Task: estimate the rVV10 result for Si2Se3 (R-3m) (using the Ge2Se3 cell parameters) (remark: without LO-TO splitting).
Answer: highest zone-center phonon 340 cm⁻¹